r2SCAN predicts that Ag2Mg3Rh in P4/mmm has a V/N of 16.9 A^3/atom.
PET-OMat-S (machine-learned potential) gives Ga2MgPt2 in Cm a V/N of 17.3 A^3/atom.
PET-OMAD-S (machine-learned potential) gives ordered La2AsTe0.5S0.5 in Imma a V/N of 28.8 A^3/atom.
rVV10 predicts that HfSSe in Cm has a V/N of 24.3 A^3/atom.
PET-MAD-S 1.6 (machine-learned potential) predicts that Cd6SSe5 in Cmmm has a V/N of 22.5 A^3/atom.
MACE-MPA-0+D3(BJ) (machine-learned potential) gives ordered ZrNCl0.5I0.5 in Pmm2 a V/N of 22.3 A^3/atom.
PET-OMat-S (machine-learned potential) gives Ag2FeS3SeSn in Pmn21 (remark: not the ground state) a V/N of 24.0 A^3/atom.
r2SCAN predicts that Al3CuTi2 in P63/mmc (remark: doubtful) has a V/N of 15.1 A^3/atom.
PBEsol gives FeIr4Rh3 in C2/m a V/N of 13.6 A^3/atom.
MACE-MPA-0 (machine-learned potential) gives CoNb in P21/m a V/N of 14.4 A^3/atom.
TM predicts that ordered Sr0.75Ca0.25ZrO3 in P-42m has a V/N of 13.8 A^3/atom.
PBEsol gives FePb2Rh4Zn in P4/mmm a V/N of 15.4 A^3/atom.